First-principles data

- CaBi$_2$Ta$_2$O$_9$ (space group Cmc2$_1$), (100) surface plane: r2SCAN adsorption energy of whole H2 in r2SCAN -0.08 eV